At the PBEsol on HSE06 geometries level, Sc on a lattice site (ScC) in diamond (carbon) (charge 0, spin 1/2, about Cs symmetry, nucleus: C with 4 C at 1.52 to 1.55 Å, 2.25 Å from the atom with the most spin, mean of 2 alike) shows a carbon-13 contact hyperfine coupling of 18.4 MHz, a ¹³C anisotropic hyperfine parameter b (A∥ = a + 2b) of 2.61 MHz and a N↑ − N↓ in the atom's Voronoi cell of 0.021 electrons.
At the DD-PBE0 on HSE06 geometries level, a Sc substitutional on Si adjacent to a Mg substitutional on Si (ScSi–MgSi) in 4H-silicon carbide (4H polytype, charge -1, spin 1, on the hexagonal site of Si and the quasi-cubic site of Si, about C1 symmetry, nucleus: C with 3 Si at 1.85 to 1.86 Å and 1 Mg at 2.14 Å, 3.3 Å from the atom with the most spin) (remark: the ground state is unsure) shows a carbon-13 contact hyperfine coupling of 18.5 MHz, a ¹³C anisotropic hyperfine parameter b (A∥ = a + 2b) of 22.8 MHz and a N↑ − N↓ in the atom's Voronoi cell of 0.472 electrons.